Simulation summary

r2SCAN run on orthorhombic LaNi4Pt (Cmmm) finished: mean atomic volume = 14.9 Å³/atom
LDA run on orthorhombic Mg3Rh3Ga (Cmmm) finished: net magnetic moment μ = 0.00 μB per atom
the study of a defect in HSE06 (with r2SCAN's lattice and size correction) run on tetragonal Pb2ZrTiO6 (I4mm), Zr self-interstitial (Zr_i) finished: deepest defect transition level measured from the nearer of the VBM and CBM (HSE06) = 0.66 eV
HSE06 run on tetragonal Ba3Sc2O5Te (P4/mmm) finished: calculated bandgap = 2.73 eV
r2SCANh run on tetragonal Al16C8SeS7 (I-4) finished: net magnetic moment μ = 0.00 μB per atom
r2SCAN run on hexagonal Zr2RuGa3 (P63/mmc) finished: shear modulus = 88 GPa, E = 221 GPa
r2SCAN+rVV10 run on trigonal ZnIn2TeS3 (P3m1) finished: E_f = -0.63 eV atom⁻¹
r2SCAN run on Rh2TaGa (I4/mmm), (112) surface finished: work function = 4.53 eV
r2SCAN run on LiPrO2 (P21/c) (remark: 4f moments left out) finished: net magnetic moment μ = 0.00 μB per atom
r2SCAN+rVV10 run on trigonal SrInGeH (P3m1) finished: E_f = -0.52 eV atom⁻¹
r2SCAN run on orthorhombic Ca3Pd4As4 (Pmmm), (112) surface plane finished: work function = 4.02 eV
r2SCAN run on BiGa(BO3)2 (C2), (001) surface (remark: perhaps lowered by a distortion) finished: specific surface energy = 0.83 J/m2
r2SCAN run on Pd8Sn2As (P4/mmm) finished: mean atomic volume = 16.1 Å³/atom
r2SCAN run on tetragonal ordered Mg0.5Hg0.5S (P-4m2) finished: theoretical density = 4.95 g/cm³, energy above the convex hull of competing phases = 37 meV/atom, cohesive energy per atom = 2.94 eV atom⁻¹
r2SCAN+rVV10 run on SrGaGe (P63/mmc) finished: net magnetic moment μ = 0.00 μB per atom
r2SCAN run on orthorhombic CaRuO4 (Pbcn) finished: E_f = -1.82 eV atom⁻¹
r2SCAN run on high-temperature BaGeO3 finished: ionisation energy of a hydrogen-like donor = 79.8 meV, donor Bohr radius = 8.7 Å, effective static dielectric constant seen by a point charge = 11.1
PBEsol run on Ta2V3Mn (R-3m) finished: E_f = -0.23 eV atom⁻¹
the study of a defect (r2SCAN, against HSE06's band edges) run on orthorhombic Ca5Ga6O14 (Cmc21), P interstitial defect (P_i) finished: defect formation energy at mid-gap under the most favorable growth conditions = 2.80 eV, energy to form the interstitial from its elemental reservoir at a mid-gap Fermi level = 1.14 eV
derived from HSE06, and from the study of doping limits (r2SCAN, against HSE06's band edges) run on InAl2N3 (Cmc21) finished: energy difference between the n-type and p-type doping limits = 3.80 eV
r2SCAN run on KMgAsO4 (Pna21), (010) surface finished: specific surface energy = 0.61 J/m2
r2SCAN run on triclinic Ni2Mo3Se4 (P-1) (remark: the magnetic order is undecided) finished: net magnetic moment μ = 0.27 μB per atom
r2SCAN run on monoclinic WMnP2 (P21/m) finished: mean atomic volume = 14.1 Å³/atom
r2SCAN+rVV10 run on monoclinic Sc3Hf4N8 (C2/m) finished: shear modulus = 172 GPa, E = 410 GPa
r2SCAN run on BaCa7Nb8O24(O2)4 (P1) finished: E_f = -2.85 eV atom⁻¹
r2SCAN run on monoclinic CrP2 (C2/m) finished: E_f = -0.35 eV atom⁻¹
r2SCAN+rVV10 run on hexagonal Ta5Ge3B (P63/mcm), (0001) surface plane finished: specific surface energy = 2.49 J/m2
LDA run on C54 TiGe2 finished: shear modulus = 99 GPa, E = 238 GPa
HSE06 run on Rb2MnH6 (Fm-3m) finished: calculated bandgap = 4.51 eV
r2SCAN run on hexagonal ZrRh3Ge2 (P63/mmc) finished: bulk modulus B_0 = 202 GPa
r2SCAN+rVV10 run on Ca3MoO6 (R-3) finished: E_f = -3.00 eV atom⁻¹
r2SCAN+rVV10 run on tetragonal Ta2Mo3 (I4/mmm), (112) surface plane finished: specific surface energy = 3.55 J/m2